Relaxed structures from a DFT study of these cases:
- the reaction Cd* + TMEDA(g) → Cd(TMEDA)* (TMEDA = tetramethylethylenediamine) at a top Cd atom (originally bonded to 7 F) on CdF2(111)
- the reaction Cd(TMEDA)* + 2 F* → Cd vacancy + CdF2(TMEDA)(g) (TMEDA = tetramethylethylenediamine) at a top Cd atom (originally bonded to 7 F) on CdF2(111)
- the reaction Cd* + 2 F* → Cd vacancy + CdF2(g) at a top Cd atom (originally bonded to 7 F) on CdF2(111)
- the reaction Cd* + 2 F* + TMEDA(g) → Cd vacancy + CdF2(TMEDA)(g) (TMEDA = tetramethylethylenediamine) at a top Cd atom (originally bonded to 7 F) on CdF2(111)
- the etch reaction CdF2(s) + TMEDA(g) → CdF2(TMEDA)(g) (TMEDA = tetramethylethylenediamine) of bulk CdF2 (Fm-3m)
- a top Cd atom (originally bonded to 7 F) carrying 1 TMEDA (TMEDA = tetramethylethylenediamine) on CdF2(111)

They can include metastable forms and reference structures, such as a clean host or a free molecule. Learned potentials proposed many of the starting structures, and made any amorphous part.

A slab (C6Cd36F72H16N2), relaxed in r2SCAN+rVV10 with the first 24 atoms held:
132
Lattice="13.1402 0 0 6.5701 11.3798 0 0 0 27.5" pbc="T T F"
F 0 -0.001 6.001
F 6.57 0 6.001
F 3.285 1.897 6.001
F 9.856 1.896 6
F 6.569 3.794 6.001
F 13.14 3.795 6.001
F 3.284 5.689 6.001
F 9.854 5.689 6.001
F 6.571 7.588 6.001
F 13.14 7.586 6.001
F 9.855 9.484 6
F 16.425 9.484 6.001
Cd 2.191 0 6.79
Cd 8.761 0 6.79
Cd 5.476 1.897 6.79
Cd 12.045 1.897 6.79
Cd 2.19 3.793 6.79
Cd 8.761 3.793 6.791
Cd 5.476 5.689 6.791
Cd 12.046 5.69 6.79
Cd 8.76 7.586 6.79
Cd 15.331 7.586 6.79
Cd 5.476 9.483 6.79
Cd 12.046 9.483 6.789
F 4.383 -0.001 7.563
F 10.954 -0.001 7.561
F 7.663 1.9 7.57
F 14.233 1.899 7.563
F 4.382 3.8 7.575
F 10.944 3.792 7.563
F 7.66 5.682 7.57
F 14.24 5.689 7.572
F 4.38 7.58 7.574
F 10.949 7.589 7.559
F 7.669 9.489 7.56
F 14.237 9.479 7.561
F 2.194 0.012 9.113
F 8.753 0.014 9.107
F 5.466 1.927 9.121
F 12.04 1.901 9.114
F 2.217 3.802 9.121
F 8.745 3.791 9.127
F 5.475 5.681 9.137
F 12.063 5.687 9.107
F 8.743 7.565 9.104
F 15.337 7.574 9.125
F 5.47 9.463 9.113
F 12.052 9.482 9.115
Cd 4.375 0.004 9.869
Cd 10.946 -0.001 9.87
Cd 1.099 1.9 9.874
Cd 7.646 1.923 9.915
Cd 10.962 3.795 9.873
Cd 7.661 5.669 9.914
Cd 14.274 5.683 9.922
Cd 10.949 7.575 9.865
Cd 17.507 7.566 9.922
Cd 7.66 9.477 9.866
Cd 14.232 9.491 9.866
Cd 4.387 3.819 9.964
F 6.56 0.043 10.642
F 13.177 3.799 10.649
F 9.877 5.684 10.643
F 9.836 9.447 10.625
F 16.415 9.499 10.639
F 19.699 11.365 10.639
F 3.294 1.922 10.677
F 9.836 1.896 10.665
F 6.569 7.574 10.669
F 13.146 7.565 10.657
F 6.553 3.796 10.761
F 3.301 5.685 10.765
F 10.898 11.305 12.146
F 10.952 0.004 12.198
F 1.068 1.851 12.177
F 11.021 3.784 12.164
F 7.749 5.666 12.238
F 10.944 7.581 12.197
F 17.481 7.647 12.245
F 7.666 9.497 12.191
F 14.188 9.539 12.151
F 7.654 1.918 12.294
F 14.266 5.664 12.287
F 4.375 3.813 12.377
Cd 6.601 7.642 12.944
Cd 13.105 7.59 12.948
Cd 16.4 9.519 12.949
Cd 3.243 1.854 12.963
Cd 9.884 1.885 12.968
Cd 13.149 3.774 12.978
Cd 9.9 5.68 12.968
Cd 9.847 9.47 12.974
Cd 13.113 11.361 12.952
Cd 19.702 11.375 12.984
Cd 6.603 3.805 13.142
Cd 16.431 5.715 13.222
F 5.58 5.851 13.697
F 15.205 7.712 13.702
F 5.343 1.701 13.753
F 12.049 1.882 13.801
F 15.248 3.653 13.84
F 8.975 3.768 13.808
F 12.04 5.692 13.809
F 8.774 7.611 13.806
F 12.03 9.471 13.793
F 18.622 9.517 13.815
F 8.739 11.353 13.8
F 15.336 11.366 13.799
H 4.454 3.636 15.136
N 6.517 3.775 15.537
H 7.898 2.188 15.58
H 7.381 5.719 15.605
H 17.254 7.918 15.578
H 6.196 1.703 15.712
N 3.447 5.922 15.729
C 5.091 4.003 15.944
H 8.466 4.38 15.941
H 14.529 5.562 15.945
H 5.486 6.123 15.873
H 15.513 7.731 15.852
C 6.931 2.442 16.015
H 2.406 4.136 16.136
C 7.46 4.757 16.106
C 16.492 7.344 16.11
C 4.737 5.452 16.272
C 15.472 5.197 16.356
H 4.885 3.374 16.818
H 7.022 2.442 17.11
H 7.298 4.888 17.184
H 16.659 7.456 17.19
H 15.473 5.355 17.444
H 4.714 5.59 17.364

A slab (C6Cd36F72H16N2), relaxed in r2SCAN+rVV10 with the first 24 atoms held:
132
Lattice="13.1402 0 0 6.5701 11.3798 0 0 0 27.5" pbc="T T F"
F 0 -0.001 6.001
F 6.57 0 6.001
F 3.285 1.897 6.001
F 9.856 1.896 6
F 6.569 3.794 6.001
F 13.14 3.795 6.001
F 3.284 5.689 6.001
F 9.854 5.689 6.001
F 6.571 7.588 6.001
F 13.14 7.586 6.001
F 9.855 9.484 6
F 16.425 9.484 6.001
Cd 2.191 0 6.79
Cd 8.761 0 6.79
Cd 5.476 1.897 6.79
Cd 12.045 1.897 6.79
Cd 2.19 3.793 6.79
Cd 8.761 3.793 6.791
Cd 5.476 5.689 6.791
Cd 12.046 5.69 6.79
Cd 8.76 7.586 6.79
Cd 15.331 7.586 6.79
Cd 5.476 9.483 6.79
Cd 12.046 9.483 6.789
F 10.953 0.006 7.559
F 1.098 1.896 7.562
F 7.669 1.896 7.56
F 4.377 3.796 7.571
F 10.948 3.796 7.565
F 7.659 5.689 7.563
F 14.238 5.696 7.575
F 4.376 7.579 7.569
F 10.954 7.586 7.57
F 7.666 9.486 7.56
F 14.234 9.477 7.575
F 10.953 11.376 7.561
F 2.197 0 9.115
F 5.468 1.911 9.107
F 12.05 1.908 9.113
F 8.754 3.797 9.114
F 15.321 3.823 9.122
F 5.461 5.687 9.127
F 12.072 5.699 9.121
F 8.778 7.583 9.108
F 15.329 7.579 9.136
F 12.051 9.47 9.125
F 18.599 9.462 9.103
F 15.325 11.36 9.112
Cd 4.377 0.008 9.867
Cd 7.661 1.896 9.87
Cd 14.23 1.901 9.869
Cd 4.361 3.82 9.915
Cd 10.954 3.796 9.874
Cd 7.677 5.691 9.873
Cd 4.376 7.566 9.914
Cd 10.989 7.579 9.922
Cd 7.665 9.472 9.866
Cd 14.222 9.462 9.921
Cd 17.515 11.374 9.865
Cd 14.243 5.715 9.964
F 6.559 0.016 10.638
F 3.275 1.94 10.643
F 9.843 1.882 10.64
F 9.892 5.695 10.648
F 6.591 7.581 10.644
F 6.551 11.344 10.625
F 6.551 3.793 10.666
F 13.149 3.818 10.677
F 9.861 9.463 10.657
F 16.425 9.47 10.668
F 16.41 5.693 10.758
F 13.156 7.581 10.767
F 14.184 1.821 12.146
F 10.951 0.013 12.192
F 4.334 0.055 12.152
F 7.667 1.901 12.197
F 10.923 3.747 12.177
F 7.736 5.681 12.163
F 4.462 7.563 12.239
F 7.659 9.478 12.197
F 14.196 9.545 12.243
F 4.368 3.816 12.296
F 10.979 7.561 12.286
F 14.234 5.708 12.375
Cd 6.545 0.036 12.95
Cd 9.82 9.488 12.949
Cd 16.455 9.539 12.944
Cd 3.258 1.878 12.953
Cd 9.847 1.892 12.983
Cd 13.099 3.749 12.963
Cd 6.599 3.782 12.968
Cd 9.863 5.67 12.976
Cd 6.615 7.577 12.968
Cd 6.562 11.367 12.975
Cd 3.318 5.704 13.143
Cd 13.145 7.611 13.221
F 15.43 7.749 13.698
F 11.924 9.608 13.702
F 8.766 0.034 13.815
F 5.481 1.882 13.799
F 12.025 1.87 13.8
F 15.198 3.596 13.757
F 8.764 3.779 13.799
F 11.964 5.549 13.835
F 5.693 5.665 13.808
F 8.756 7.59 13.809
F 5.489 9.508 13.806
F 8.746 11.367 13.792
H 14.313 5.529 15.132
N 16.375 5.678 15.535
H 4.628 4.102 15.582
H 17.225 7.627 15.602
H 13.937 9.808 15.596
H 2.929 3.603 15.707
N 13.29 7.804 15.735
C 14.948 5.898 15.942
H 5.181 6.296 15.936
H 15.328 8.021 15.874
H 12.198 9.601 15.864
C 3.657 4.347 16.014
H 11.236 7.422 15.95
H 12.267 6.005 16.132
C 4.172 6.665 16.103
C 13.18 9.223 16.123
C 14.585 7.343 16.274
C 12.183 7.064 16.357
H 14.745 5.265 16.814
H 3.744 4.348 17.109
H 4.012 6.795 17.181
H 13.342 9.33 17.205
H 12.184 7.216 17.447
H 14.563 7.478 17.367

A molecule (C6CdF2H16N2), relaxed in r2SCAN+rVV10:
27
C6CdF2H16N2
Cd -1.294 1.43 0.178
F -0.553 2.714 -1.177
F -2.478 0.638 1.593
N -0.947 -0.633 -1.013
C -0.583 -0.356 -2.404
C -2.152 -1.466 -0.945
C 0.154 -1.271 -0.277
C 1.272 -0.303 0.079
N 0.851 0.739 1.027
C 0.711 0.212 2.387
C 1.793 1.861 0.997
H 0.248 0.345 -2.447
H -1.426 0.117 -2.906
H -0.319 -1.28 -2.938
H -2.472 -1.547 0.093
H -1.973 -2.466 -1.364
H -2.95 -0.989 -1.514
H -0.269 -1.7 0.633
H 0.573 -2.103 -0.863
H 2.121 -0.872 0.488
H 1.627 0.201 -0.822
H 0.396 1.016 3.05
H 1.662 -0.203 2.751
H -0.063 -0.552 2.421
H 1.479 2.613 1.721
H 1.778 2.314 0.006
H 2.813 1.538 1.248
